When the reaction O-H* + Hf(NMe2)4 → O-Hf(NMe2)3* + HNMe2 (Hf(NMe2)4 = tetrakis(dimethylamido)hafnium) at a full inhibitor layer of chlorotrimethylsilane (bound by SiMe3Cl + H* → SiC3H9* + HCl; 2.5 per nm²), less one molecule per cell, on amorphous HfO2 surface with an OH density of 6.7 nm⁻² (simulation cell cross-section 1.19 nm²) is calculated with ωB97M-V//r2SCAN+rVV10 (remark: not checked against measurements; one patch of a glass that a learned potential made), the energy change of reaction from isolated reactants to adsorbed products is -2.08 eV and the net reaction energy with reactants and products at infinite separation is -1.67 eV. We ran ωB97M-V//r2SCAN+rVV10 on the etch step (*Si)3SiF + HF(g) + H2O(g) → (*Si)2SiF2 + *SiH + H2O(g) (HF breaking the Si-Si back bond, with H2O as the proton's relay) on (111) surface of silicon with one H atop every top-layer Si atom (1.15 nm^2 surface supercell) (remark: not checked against measurements; other bonds change too) and found that its reaction energy ΔE = E(separated products) − E(separated reactants) is -0.65 eV, its reaction energy before product desorption, relative to the separated reactants is -0.85 eV and its E_des of the gaseous product is 0.20 eV. We ran r2SCAN+rVV10 on the reaction N-H* + Ru(dmpd)2 → N-Ru(dmpd)* + Hdmpd (Ru(dmpd)2 = bis(2,4-dimethylpentadienyl)ruthenium) at a full inhibitor layer of acetylacetone (enol) (bound by Hacac + NH2* → C5H7O2* + NH3; 3.4 per nm²), less one molecule per cell, on amorphous Si3N4, surface groups: 4.3 NH2/nm² + 4.3 NH/nm² (simulation cell cross-section 1.16 nm²) (remark: not checked against measurements; its edge-sharing tetrahedra may be unusually reactive; one patch of a glass that a learned potential made; the slab has a lower form) and found that its energy change of reaction from isolated reactants to adsorbed products is 1.85 eV and its net reaction energy with reactants and products at infinite separation is 1.92 eV. When the reaction Mo(C6H6)* + O* → Mo(cyclo[CCHCHCHCHCH])* + OH* on Mo(110) is calculated with RPBE//rev-vdW-DF2 (remark: this method puts whole depositions too far uphill), the ΔE of reaction with adsorbates at infinite separation is 0.74 eV.